Calculated properties

formula & system & method & remark & result \\
\hline
an O vacancy with added H near the interface of amorphous Al2O3 on amorphous InGaZnO4 & 2.5 Å into the amorphous InGaZnO4 from interface 2 & HSE & one site in one model; the passivant doesn't stay bonded at the defect; includes a wider rearrangement of the stack; its depth differs with its charge; not checked against measurements & binding energy (positive if bound) relative to a free H atom (Fermi level at the CBM of amorphous InGaZnO4) 2.93 eV \\
an N dangling bond (backed by two Si) with added H near the interface of Si2N2O on Si(001) & 0.4 Å into the amorphous Si2N2O from interface 1 & r²SCAN & one site in one model; a lower structure may be missing; not checked against measurements & binding energy (positive if bound) relative to a free H atom (charge +1 before and after) 2.05 eV; binding energy (positive if bound) relative to a free H atom (Fermi level at the VBM of Si) 2.70 eV \\
an O vacancy with added H near the interface of amorphous HfO2 on amorphous In3GaZn2O8 & 6.4 Å into the amorphous In3GaZn2O8 from interface 1 & HISS & one site in one model; the passivant doesn't stay bonded at the defect; not checked against measurements & binding energy (positive if bound) relative to a free H atom (charge +1 before and after) 3.55 eV \\
O vacancy with added H near the amorphous Al$_2$O$_3$/amorphous In$_3$GaZn$_2$O$_8$ interface & in the amorphous Al$_2$O$_3$, 1.3 Å away from interface 1 & HISS & one site in one model; includes a wider rearrangement of the stack; not checked against measurements & binding energy (positive if bound) relative to a free H atom (charge +1 before and after) 3.89 eV \\
dangling bond on twofold Hf-coordinated O with H added near the interface between amorphous HfO$_2$ and a WSe$_2$ monolayer & in the amorphous HfO$_2$, 1.1 Å away from interface 1 & HSE06+D3(BJ) & one site in one model; a lower structure may be missing; not checked against measurements & binding energy (positive if bound) relative to a free H atom (Fermi level at the VBM of monolayer WSe2) 3.95 eV; binding energy (positive if bound) relative to a free H atom (Fermi level at mid-gap of monolayer WSe2) 3.08 eV; binding energy (positive if bound) relative to a free H atom (Fermi level at the CBM of monolayer WSe2) 2.21 eV \\
near-interfacial V_O defect with one H atom added, a-SiO$_2$ on a-InGaZnO$_4$, model #2 & in the amorphous SiO$_2$, 5.7 Å away from interface 1 & HSE & one site in one model; the passivant doesn't stay bonded at the defect; its depth differs with its charge; not checked against measurements & binding energy (positive if bound) relative to a free H atom (Fermi level at the VBM of amorphous InGaZnO4) 5.11 eV; binding energy (positive if bound) relative to a free H atom (Fermi level at mid-gap of amorphous InGaZnO4) 3.80 eV \\
Sn_Ga with added H near the a-Al$_2$O$_3$/a-InGa$_3$Zn$_2$O$_8$ interface & in the amorphous InGa$_3$Zn$_2$O$_8$, 0.7 Å away from interface 1 & HISS & one site in one model; an unsure charge correction; not checked against measurements & binding energy (positive if bound) relative to a free H atom (Fermi level at the VBM of amorphous InGa3Zn2O8) 6.37 eV; binding energy (positive if bound) relative to a free H atom (Fermi level at mid-gap of amorphous InGa3Zn2O8) 4.46 eV \\
Si vacancy with added H near the interface of SiO2 on Si(001) (model 3) & Si side of interface 1, d = 3.4 Å & HISS & one site in one model; a nearby site is lower; a lower state of another sort isn't counted; includes a wider rearrangement of the stack; not checked against measurements & binding energy (positive if bound) relative to a free H atom (charge 0 before and after) 2.89 eV; binding energy (positive if bound) relative to a free H atom (Fermi level at the VBM of Si) 3.48 eV; binding energy (positive if bound) relative to a free H atom (Fermi level at mid-gap of Si) 2.89 eV \\